Calculated properties

Compound & Symmetry & Case & Method & Result \\
\hline
ZnBaO2 & P3121 & under uniaxial strain of +2% in the [0001] direction, other dimensions fixed & HSE06 hybrid DFT & average distance from each atom to its closest neighbor 2.124 Å; d_min(Zn–first shell) 1.945 Å; longest Zn–X distance (X = first-shell neighbor) 2.043 Å \\
Zn2Cd5Se3Te4 & R3m & strained +1.12% in shear between [1-100] and [11-20] & r2SCAN meta-GGA & average distance from each atom to its closest neighbor 2.659 Å; d_min(Te–first shell) 2.642 Å; longest Te–X distance (X = first-shell neighbor) 2.837 Å \\